Simulation summary

Crystal & Theory & Specific surface energy [J/m2] & Clearing potential Δμ_clear [eV] & Mean surface stress ⟨f⟩ [N/m] & Distance from a phase boundary [eV] & seg. energy [eV] \\
\hline
Ge in Si(001) exposed to As at Δμ_As = −0.06 eV & LDA & 0.465 & -0.933 & 1.93 & 0.87 & -0.0146 \\